First-principles data

Task: estimate the PBE result for rhombohedral ordered Sn₀.₅Ge₂.₅N₄ in R-3m.
Answer: effective mass of electrons 0.15 m_e

Q: What does PBE give for InP3O9 in Cc (-0.8% biaxial strain in the (001) plane)?
A: The effective mass of electrons is 0.62 m_e.

Task: estimate the PBE result for WGePbO6 in P2 (at 1 GPa).
Answer: effective mass of electrons 1.82 m_e

Q: What does r²SCAN+rVV10 give for Mg3Zn2S5 in I4/mmm (at 20 GPa)?
A: The effective mass of electrons is 0.34 m_e.